Calculated properties

Crystal  Space group  System  Method  Remark  Bulk modulus B [GPa]
PtRh₄Si₂  R3̄m, #166  -  r2SCAN  -  210
C₄Cl₃CoO₄Pb  R3, #146  -  r2SCAN+D3(BJ)  -  9
Al₄InPSb₄  I4̄, #82  external pressure of 1 GPa  HSE06  -  64
Fe₂Mn  C2/m, #12  -  MEAM (force field)  -  148
Ag₃Au₂  Immm, #71  -  EAM (force field)  -  126
Se₂Te  C2, #5  -  PET-MAD-S 1.6+D3(BJ) (machine-learned potential)  doubtful: it relaxed to a cell whose proportions differ from the given one's by over 8%  18
ScLiHfSe4  Imma  -  MACE-MPA-0+D3(BJ) (machine-learned potential)  -  48
AgCo₆Cu  C2/m, #12  -  EAM (force field)  -  152
Ir₂Ta  Fd3̄m, #227  -  PBEsol  -  325
C₅Si₄V  R3m, #160  -  MACE-MPA-0 (machine-learned potential)  -  200
SbSiTe₂Ti₂  P4̄m2, #115  in the unit cell of Ti₂SiAsTe₂  HSE06+D3(BJ)  -  81
Ag₃Rh₅  Pmm2, #25  -  MACE-MPA-0 (machine-learned potential)  -  145
LaO₃Ti  Imma, #74  in the unit cell of LaGaO₃  r2SCAN  -  226
Si₅Sn₇  Pm, #6  -  PET-MAD-S 1.6 (machine-learned potential)  -  54
Ni₅RuSi₆  Pmm2, #25  -  PET-OMat-S (machine-learned potential)  doubtful: it relaxed to a cell whose proportions differ from the given one's by over 8%  184
Al₂O₄Sr  P2₁/m, #11  -  rigid-ion Morse (force field)  -  153